DFT results

[r²SCAN] Sn2Cd6Se6TeS (Imm2), on the lattice of Sn2Ge6Se6TeS: density of states within about 0.4 eV of the Fermi energy = 0.131 states/eV per atom
[HSE] Nb2 S1 Se1 Te2 (P3m1), P3m1-ordered, unlike-pair fraction 20%: density of states within about 0.4 eV of the Fermi energy = 0.629 states/eV per atom